Crystal  System  Theory  Remark  Quadrupole coupling C_Q of ⁷¹Ga [MHz]
amorphous InGaZnO4  Ga atom (bonded to 4 O; 3.85 Å from the defect) at an O vacancy holding one H (charge +1; as H on metal; the missing O was bonded to 3 In and 1 Zn; nearest metals In at 2.1 Å, In at 2.3 Å, In at 2.4 Å, Zn at 2.4 Å and Zn at 3.0 Å)  LAK on r2SCAN geometries  such values missed their lab check; a learned potential made the glass  -12.1